Calculated properties

Q: What does r2SCAN meta-GGA give for F at the Σ17 (530)[001] symmetric tilt boundary in bcc W (one impurity atom per 0.88 nm²) (remark: not checked against measurements; a lower, rearranged form isn't counted)?
A: The free-surface segregation energy, ΔE_seg^FS, relative to substitutional solute in bulk W, with the solute where cleavage leaves it (negative = segregation favored) is -6.12 eV.